PBEsol run on barium ruthenium oxide (BaRuO3) (P2_1/m) finished: bulk modulus = 132 GPa
LDA run on ordered Zn0.5Hg0.5S (P2_1/m) finished: bulk modulus = 18 GPa
PET-OMat-S (machine-learned potential) run on Hf-Ir-Al compound Hf2IrAl5 (C2/m) finished: bulk modulus = 120 GPa
SG4 run on Ca1 P1 Te1 Y1 (R3m) finished: bulk modulus = 60 GPa
PBEsol run on Co1 Li5 O2 Se1 (P4/mmm) finished: bulk modulus = 53 GPa
SevenNet-l3i5 (machine-learned potential) run on Ni2CuAl5 (P2) finished: bulk modulus = 136 GPa
PET-MAD-S 1.6 (machine-learned potential) run on yttrium scandium telluride (YScTe) (P4/nmm) finished: bulk modulus = 68 GPa
LDA run on SrPb2Te3 (Immm) finished: bulk modulus = 47 GPa
PET-OMat-S+D3(BJ) (machine-learned potential) run on magnesium silver gallium selenide (MgAgGaSe3) (Cm) finished: bulk modulus = 53 GPa
PET-MAD-S 1.6 (machine-learned potential) run on Hf1 S2 Sn1 Te2 (Imma) finished: bulk modulus = 35 GPa
HSE06 run on zirconium palladium oxide (ZrPd2O6) (P-31m) finished: bulk modulus = 227 GPa
r2SCAN run on Ge1 Pd2 Si1 Ti2 (Pmc2_1) finished: bulk modulus = 170 GPa
PET-OMat-S (machine-learned potential) run on Ni-Bi compound Ni3Bi (I4/mmm) finished: bulk modulus = 144 GPa
WC run on thallium selenide (Tl2Se) (P-3m1), on the lattice of In2Se finished: bulk modulus = 48 GPa
SevenNet-0 (machine-learned potential) run on C3 Hf3 N2 Ta2 (I4/mmm) finished: bulk modulus = 282 GPa
PBEsol run on Ti3Pb (Pm-3m) finished: bulk modulus = 117 GPa
HSE06 run on zirconium tantalum indium carbide (Zr3TaIn2C2) (P3m1) finished: bulk modulus = 143 GPa
PBEsol run on Hg1 Na2 S3 Se1 Si1 (Cm) finished: bulk modulus = 33 GPa
MACE-MPA-0 (machine-learned potential) run on Mn-Ni compound Mn3Ni (P-4m2) finished: bulk modulus = 116 GPa
HSE06 run on Th-Bi compound ThBi (P6_3/mmc) finished: bulk modulus = 72 GPa
PBEsol run on Ge1 Mg2 O6 Si1 (Cc) finished: bulk modulus = 115 GPa
r2SCAN run on cesium potassium indium fluoride (Cs2KInF4) (Cm) finished: bulk modulus = 20 GPa
Stillinger-Weber (force field) run on Cd3 Hg4 S1 Te6 (R3m) finished: bulk modulus = 45 GPa
PBEsol run on barium calcium antimonide (Ba2CaSb2) (P-3m1), on the lattice of Ba2SrSb2 finished: bulk modulus = 25 GPa
r2SCAN run on barium aluminum indium oxide (BaAl2In2O7) (P6_3/m), at 4.5 GPa finished: bulk modulus = 159 GPa
EAM (force field) run on Fe3Co3Pt2Ni2 (P4mm) (remark: doubtful: it relaxed to a cell whose proportions differ from the given one's by over 8%) finished: bulk modulus = 199 GPa
PBEsol run on Pd-Al-Pb compound Pd2AlPb3 (Fmm2), on the lattice of Pd2InPb3 finished: bulk modulus = 66 GPa
EAM (force field) run on Ti-Cu-Al compound Ti2CuAl (P2_1/m) (remark: doubtful: it relaxed to a cell whose proportions differ from the given one's by over 8%) finished: bulk modulus = 74 GPa
PET-MAD-S 1.6+D3(BJ) (machine-learned potential) run on Al2 O1 Te2 (Imm2) (remark: doubtful: it relaxed to a cell whose proportions differ from the given one's by over 8%) finished: bulk modulus = 23 GPa
MACE-MPA-0 (machine-learned potential) run on Au2Se (P-3m1) finished: bulk modulus = 93 GPa
PET-OMAD-S (machine-learned potential) run on Sc-Cu-In compound Sc2CuIn3 (P3m1) finished: bulk modulus = 74 GPa
PET-MAD-S 1.6 (machine-learned potential) run on SrCaSnPbTe4 (P2/m) finished: bulk modulus = 38 GPa